With DFT (r2SCAN), we obtain for hexagonal SnMgNa2 in P63/mmc a mean Na on-site force constant of 27 N/m, a mean Mg on-site force constant of 59 N/m and a mean Sn on-site force constant of 70 N/m.
Calculations on holes in the valence band of orthorhombic Ni4Zr3Ge4 in Immm with HSE06 with spin–orbit coupling yield a Seebeck coefficient α for a doping density of 1e+18/cm³ at 600 K of 19 uV/K, a Seebeck coefficient α for a doping density of 1e+19/cm³ at 600 K of 19 uV/K, a Seebeck coefficient α for a doping density of 1e+20/cm³ at 600 K of 20 uV/K and a Seebeck coefficient α for a doping density of 1e+21/cm³ at 600 K of 27 uV/K.
With DFT (r2SCAN), we obtain for tetragonal Hf3Ba4O10 in I4/mmm a compressive thermal stress along a per unit temperature rise in a fixed cell at 300 K of 3.0 MPa/K, a b-axis thermal pressure coefficient at 300 K of 3.0 MPa/K and a temperature derivative of thermal pressure in the c direction at 300 K of 3.3 MPa/K.
With r2SCAN+rVV10, we obtain for triclinic SrSb2F12 in P-1 a hull distance of 0.0 meV per atom, a cohesive energy per atom of 4.12 eV per atom, a volumetric mass density of 4.73 g/cm^3 and a formation enthalpy with spin-orbit coupling of -2.906 eV per atom.
Calculations on orthorhombic ReBa2O5 in Pnma with DFT (r2SCAN) yield a F_vib including zero-point energy at 50 K of 54 meV per atom, a F_vib including zero-point energy at 100 K of 51 meV per atom, a F_vib including zero-point energy at 200 K of 36 meV per atom, a F_vib including zero-point energy at 298 K of 13 meV per atom, a F_vib including zero-point energy at 600 K of -97 meV per atom and a F_vib including zero-point energy at 1000 K of -299 meV per atom.
With DFT (r2SCAN), we obtain for hexagonal GaV2C in P63/mmc (at 600 K) (remark: metallic, and in good metals electrons carry most of the heat; by r2SCAN, their part is 34 W/(m K) at 300 K; the lattice part leaves out scattering by electrons, so may be too high) a κ_lat (a axis) of 12 W/m-K, a κ_lat (b axis) of 12 W/m-K and a lattice thermal conductivity along [001] of 6.5 W/m-K.
With r2SCAN+U, we obtain for orthorhombic SrNi2FeP3O12 in Imma (at 600 K) a 50% quantile of the κ_L-weighted phonon frequency distribution for a 100 nm grain size of 75 1/cm and a 90% quantile of the κ_L-weighted phonon frequency distribution for a 100 nm grain size of 330 1/cm.
Calculations on hexagonal V2Fr3Br9 in P63/mmc with r2SCAN+U+rVV10 yield a mean Fr on-site force constant of 27 N/m, a mean V on-site force constant of 159 N/m and a mean Br on-site force constant of 62 N/m.